r2SCAN+rVV10 gives dimethylbis(methylcyclopentadienyl)hafnium adsorbed on β-Si3N4(0001) with 6.0 OH and 6.0 NH per nm² (1.50 nm² cell) (remark: not checked against measurements; the slab has a lower form) a molecular adsorption energy, E(surface + molecule) − E(surface) − E(molecule) of -0.80 eV. r2SCAN+rVV10 predicts that HfI4 adsorbed on a full inhibitor layer of trimethoxy(propyl)silane (bound by Si(nPr)(OMe)3 → SiC6H15O3* + ½ H2; 1.9 per nm²), less one molecule per cell, on pristine Ru(0001) (simulation cell cross-section 1.57 nm²) (remark: not checked against measurements) has a molecular adsorption energy, E(surface + molecule) − E(surface) − E(molecule) of -5.18 eV. optB88-vdW//r2SCAN+rVV10 gives bis(ethylcyclopentadienyl)ruthenium adsorbed on a full inhibitor layer of acetylacetone (enol) (bound by Hacac → C5H7O2* + H*; 0.7 per nm²) on amorphous SiO$_{2}$ with 4.1×10¹⁴ OH/cm² (simulation cell cross-section 1.45 nm²) (remark: not checked against measurements; one patch of a glass that a learned potential made; the slab has a lower form) a molecular adsorption energy, E(surface + molecule) − E(surface) − E(molecule) of -1.35 eV. RPBE//r2SCAN+rVV10 predicts that CF3COOH adsorbed on pristine Mo(110) (simulation cell cross-section 1.12 nm²) (remark: not checked against measurements) has a molecular adsorption energy, E(surface + molecule) − E(surface) − E(molecule) of -0.84 eV.